Simulation summary

Crystal; Symmetry; System; Functional; Remark; Result
diamond cubic Si; Fd-3m; Al on Si's site next to interstitial O, charge -1; DFT (r2SCAN); "such values missed their lab check; one k-point can split like atoms by about 0.3 eV; the frozen core may make Si's shifts 10 to 20% too large"; "initial-state Si 2p BE shift vs. pristine bulk (one atom, 2.4 Å from defect center) -0.35 eV; initial-state Si 2p BE shift vs. pristine bulk (one atom, 2.5 Å from defect center) -1.05 eV; Si 2p binding-energy shift from the defect-free crystal in the initial-state approximation (average of 2 atoms 2.8 Å from the defect center) -0.98 eV; Si 2p binding-energy shift from the defect-free crystal in the initial-state approximation (average of 2 atoms 3.7 Å from the defect center, 3rd highest shift of 3 distinct groups at that distance) -0.49 eV; Si 2p BE(defective) − BE(pristine), initial state only, single atom, 2nd highest value of 3 kinds of site at 3.7 Å from the defect centre -0.40 eV; initial-state ΔEB(Si 2p) w.r.t. perfect crystal (mean of 2 atoms at r = 3.7 Å from defect center, highest-valued of 3 site types at this r) -0.29 eV"
α-quartz SiO2; P3221; Mg on Si's site next to a vacancy of O, charge 0; DFT (r2SCAN); "such values missed their lab check; an unsure alignment"; "initial-state Si 2p BE shift vs. pristine bulk (one atom, 2.3 Å from defect center) 1.30 eV; initial-state O 1s core-level binding-energy shift relative to the perfect crystal (single atom 2.3 Å from the defect center, lower value of the 2 inequivalent sites at that distance) 0.68 eV; initial-state ΔEB(O 1s) w.r.t. perfect crystal (one atom at r = 2.3 Å from defect center, higher-valued of 2 site types at this r) 0.83 eV; initial-state O 1s BE shift vs. pristine bulk (one atom, 2.5 Å from defect center) 0.85 eV; initial-state O 1s BE shift vs. pristine bulk (one atom, 2.7 Å from defect center) -2.27 eV; initial-state O 1s BE shift vs. pristine bulk (one atom, 3.3 Å from defect center) -2.37 eV"
4H-SiC; -; Mg_Si, 4H, q = -2, Si site (4 × C at 1.88–1.89 Å); DFT (r2SCAN); "such values missed their lab check; the frozen core may make Si's shifts 10 to 20% too large"; "Si 2p BE(defective) − BE(pristine), initial state only, 9-atom mean for the lower-valued of 2 kinds of site at 3.1 Å from the defect centre -0.97 eV; Si 2p BE(defective) − BE(pristine), initial state only, 2-atom mean for the higher-valued of 2 kinds of site at 3.1 Å from the defect centre -0.92 eV"
β-Si3N4; P63/m; Sb on Si's site, charge +1; DFT (r2SCAN); "such values missed their lab check; the frozen core may make Si's shifts 10 to 20% too large"; "Si 2p binding-energy shift from the defect-free crystal in the initial-state approximation (average of 3 atoms 3.0 Å from the defect center) 0.57 eV; initial-state Si 2p core-level binding-energy shift relative to the perfect crystal (single atom 3.1 Å from the defect center, lower value of the 2 inequivalent sites at that distance) 0.49 eV; Si 2p BE(defective) − BE(pristine), initial state only, 2-atom mean for the higher-valued of 2 kinds of site at 3.1 Å from the defect centre 0.58 eV; Si 2p binding-energy shift from the defect-free crystal in the initial-state approximation (average of 2 atoms 3.2 Å from the defect center) 0.53 eV"